First-principles data

At the r2SCAN with HSE06 band edges level, the crystalline Zr3Hf/amorphous HfO2 interface, interfacial oxygen 2 nm⁻² (remark: a learned potential made the glass; doubtful) shows a p-type Schottky barrier of 4.431 eV. At the a dielectric-dependent hybrid + spin-orbit coupling level, the Sr0.5Pb0.5ZrO3/SrHfO3 heterojunction on LaScO3(001) shows a hole barrier from Sr0.5Pb0.5ZrO3 into SrHfO3 of 1.333 eV, a computed band gap Eg of Sr0.5Pb0.5ZrO3 of 4.166 eV and a computed band gap Eg of SrHfO3 of 6.402 eV. At the r2SCAN+rVV10 level, orthorhombic YF3(111) on a body-centered cubic Ta(110) substrate (remark: an idealized interface; this method failed its lab check) shows a clamped-ion interfacial 1/C of -0.4 m²/F and a clamped-ion equivalent oxide thickness change ΔEOT of -0.1 angstrom. At the r2SCAN+rVV10 with HSE06 band edges level, a W(110) coating on MgF2(110) shows an n-type Schottky barrier of 2.94 eV. According to DFT (r2SCAN), NiSi2 on top of Si(001), with interfacial Se has an interfacial energy γ of 0.83 J/m^2. At the DFT (r2SCAN) level, N substituting for Si at the MoSi2(001)/Si(110) interface (0.8×10¹⁴ atoms/cm²) (remark: another sort of site lies lower; the contact is strongly strained; the reference site may not be converged; an idealized interface; this method failed its lab check) shows an E_seg (from bulk Si) of -1.66 eV and an E(solute at interface) − E(solute in bulk MoSi2) of -3.50 eV. According to r2SCAN+rVV10, cubic AlP(110)/tetragonal InGaP2(112) [zincblende (110)] (remark: not checked against measurements) has a hole barrier from AlP into InGaP2 of -0.78 eV and an electron barrier from InGaP2 into AlP of -0.28 eV. According to HSE06 + spin-orbit coupling, AlN/GaN on Al0.6875Ga0.3125N(0001) (remark: this method failed a lab check: barrier for holes) has a hole barrier from AlN into GaN of -0.771 eV. In experiments on the interface of AlN with GaN, the valence band offset is 0.7 eV (GaN's edge is the higher).